Simulation summary

Compound & Space group & System & Theory & Remark & Result \\
\hline
RbKAs2F12 & P-1 & +1.6% biaxial strain in the (001) plane, other dimensions held & PBEsol & - & energy relative to the unstrained cell 0.764 meV/atom; mean in-plane stress, positive in tension 0.479 GPa \\
SnSe2 & - & 2D sheet, under an in-plane biaxial strain of +3% & PBEsol & - & energy relative to the unstrained cell 16.78 meV/atom; mean in-plane stress, positive in tension 2.095 N/m \\
Ge2C3 & R3m & under biaxial strain of -3% in the (0001) plane & GFN1-xTB (tight binding) & - & energy relative to the unstrained cell 29.39 meV/atom; mean in-plane stress, positive in tension -14.56 GPa \\
CuAu-ordered GaAs0.5P0.5 & - & ε_biax = -4.5% in the (001) plane, all other strains zero & PET-OMat-S+D3(BJ) (machine-learned potential) & - & energy relative to the unstrained cell 50.67 meV/atom; mean in-plane stress, positive in tension -9.316 GPa \\
karrooite (MgTi2O5) & Cmcm & +0.5% biaxial strain in the (001) plane & GFN1-xTB (tight binding) & - & energy relative to the unstrained cell 0.419 meV/atom; mean in-plane stress, positive in tension 1.337 GPa \\
SnSiO4 & I41md & +0.5% uniaxial strain along [001] & MACE-MPA-0 (machine-learned potential) & - & energy relative to the unstrained cell 0.337 meV/atom; uniaxial stress, positive in tension 2.071 GPa \\
Sr2TiRuO6 & I4/m & uniaxially strained by +1.5% along [001] & SevenNet-0 (machine-learned potential) & - & energy relative to the unstrained cell 1.479 meV/atom; uniaxial stress, positive in tension 2.535 GPa \\
ordered In0.5Ga0.25Al0.25N & Cm & uniaxially strained by +2% along [100] & PBE & - & energy relative to the unstrained cell 3.204 meV/atom; uniaxial stress, positive in tension 3.895 GPa \\
ZrCl3 & P63/mcm & uniaxially strained by -0.75% along [1-100] & PBE+D3(BJ) & - & energy relative to the unstrained cell 0.188 meV/atom; uniaxial stress, positive in tension -0.169 GPa \\
LuF3 & P-3c1 & uniaxially strained by +2.4% along [0001] & PBEsol & doubtful & energy relative to the unstrained cell 3.628 meV/atom \\
Hf2SnSiO8 & I-4m2 & +3% biaxial strain in the (001) plane & PBEsol & - & energy relative to the unstrained cell 21.87 meV/atom; mean in-plane stress, positive in tension 9.221 GPa \\
tetragonal BaTiO3 & P4mm & under biaxial strain of -3.6% in the (001) plane & rigid-ion Morse (force field) & doubtful: it relaxed to a cell whose proportions differ from the given one's by over 8% & energy relative to the unstrained cell 24.56 meV/atom; mean in-plane stress, positive in tension -9.024 GPa \\
Mg2GaVP4 & I-4 & under biaxial strain of -1% in the (100) plane & optB88-vdW & - & energy relative to the unstrained cell 0.900 meV/atom; mean in-plane stress, positive in tension -0.642 GPa \\
ordered Hf0.5Ti0.5O2 & P21/m & uniaxially strained by +3.6% along [010] & PBEsol & - & energy relative to the unstrained cell 7.219 meV/atom; uniaxial stress, positive in tension 6.147 GPa \\
Ge13Si3 & Cm & -1% uniaxial strain along [010] & Tersoff (force field) & - & energy relative to the unstrained cell 1.008 meV/atom; uniaxial stress, positive in tension -1.441 GPa \\
HfZrNb2O8 & Pmm2 & -0.5% biaxial strain in the (001) plane & PBEsol & - & energy relative to the unstrained cell 1.008 meV/atom; mean in-plane stress, positive in tension -2.828 GPa \\
Ga2SeS & - & sheet, +1% biaxial strain in its plane & PET-OMAD-S (machine-learned potential) & - & energy relative to the unstrained cell 1.660 meV/atom; mean in-plane stress, positive in tension 0.897 N/m \\
Mg6S4TeSe & P3 & under biaxial strain of -1.2% in the (0001) plane & PET-OMat-S (machine-learned potential) & - & energy relative to the unstrained cell 1.832 meV/atom; mean in-plane stress, positive in tension -0.981 GPa \\
Al2Ga4P3As3 & P1 & -3% uniaxial strain along [010] & GFN1-xTB (tight binding) & - & energy relative to the unstrained cell 5.459 meV/atom; uniaxial stress, positive in tension -2.657 GPa \\
InGa5SbAs5 & P3m1 & under biaxial strain of +1% in the (0001) plane & PBEsol & - & energy relative to the unstrained cell 1.895 meV/atom; mean in-plane stress, positive in tension 1.304 GPa \\
MoSeTe & - & 2D sheet, under an in-plane biaxial strain of +3% & PBEsol & - & energy relative to the unstrained cell 21.44 meV/atom; mean in-plane stress, positive in tension 3.358 N/m \\
IrNi7Ge2Si6 & Pm & +3% biaxial strain in the (001) plane & MACE-MPA-0 (machine-learned potential) & - & energy relative to the unstrained cell 14.79 meV/atom; mean in-plane stress, positive in tension 5.900 GPa \\
Ag9InSnBi & Amm2 & uniaxially strained by -0.75% along [100] & MACE-MPA-0 (machine-learned potential) & - & energy relative to the unstrained cell 0.097 meV/atom; uniaxial stress, positive in tension -0.201 GPa \\
Mg3ZnO4 & P-43m & -1.5% biaxial strain in the (001) plane, other dimensions held & PBE & - & energy relative to the unstrained cell 4.796 meV/atom; mean in-plane stress, positive in tension -4.026 GPa \\